cubic ZnSc3O [Pm-3m, cubic] was studied in MS0, where its density of states within about 0.2 eV of the Fermi level equals 0.432 states/eV per atom.

Within DFT (LDA), hexagonal AlPd2La [P6_3/mmc, hexagonal] is found to have a density of states within about 0.2 eV of the Fermi level of 0.552 states/eV per atom.

tetragonal AuB [P4/nmm, tetragonal] was studied in HSEsol, where its density of states within about 0.2 eV of the Fermi level equals 0.258 states/eV per atom and its mean Fermi velocity equals 7.479 10⁵ m/s.

Ti4C2GeZn [P-6m2] (on the lattice of Ti4C2GeSn) was studied in DFT (LDA), where its density of states within about 0.2 eV of the Fermi level equals 0.550 states/eV per atom.

Within TPSS, Mo4CuGa [I422] is found to have a density of states within about 0.2 eV of the Fermi level of 0.672 states/eV per atom.

PtSi4C4Sn [P3m1] (+1.5% biaxial strain in the (11-20) plane) was studied in DFT-PBEsol, where its density of states within about 0.2 eV of the Fermi level equals 0.155 states/eV per atom, its energy relative to the unstrained cell equals 6.846 meV/atom and its mean in-plane stress, positive in tension equals 5.880 GPa.

orthorhombic PbMn4Sr2Ge3 [Amm2, orthorhombic] was studied in DFT (LDA), where its density of states within about 0.2 eV of the Fermi level equals 0.515 states/eV per atom, its spin polarisation near the Fermi level equals 1.99 % and its largest spin moment on one atom equals 2.038 μB.

tetragonal InRh2Ta2 [I4/mmm, tetragonal] was studied in optB88-vdW, where its density of states within about 0.2 eV of the Fermi level equals 0.713 states/eV per atom.

Hf4MoPd [P4/mmm] (on the lattice of Ti4MoPd) was studied in vdW-DF3-opt1, where its density of states within about 0.2 eV of the Fermi level equals 0.911 states/eV per atom.

Within DFT-PBEsol, trigonal ordered Ba0.5Sr0.5CuSi [P-3m1, trigonal] (at the lattice parameters of BaCaCu2Si2) is found to have a density of states within about 0.2 eV of the Fermi level of 0.701 states/eV per atom, a Drude plasma energy (mean over directions) of 4.729 eV, a Drude plasma energy (in the basal plane) of 5.597 eV, a Drude plasma energy (along c) of 2.107 eV, a resistivity times mean free path, ρλ (mean over directions) of 11.92 10⁻¹⁶ Ω m² and a resistivity times mean free path, ρλ (in the basal plane) of 8.848 10⁻¹⁶ Ω m².

Within DFT-HSE06, tetragonal Co2CaSiP [I4mm, tetragonal] is found to have a density of states within about 0.2 eV of the Fermi level of 0.218 states/eV per atom, a shear modulus (Hill average) of 111.6 GPa, a Young's modulus (Hill average) of 263.0 GPa, an elastic constant C11 of 293.9 GPa, an elastic constant C12 of 74.00 GPa and an elastic constant C13 of 77.44 GPa.

monoclinic InAu5 [C2/m, monoclinic] was studied in DFT-HSE06, where its density of states within about 0.2 eV of the Fermi level equals 0.234 states/eV per atom.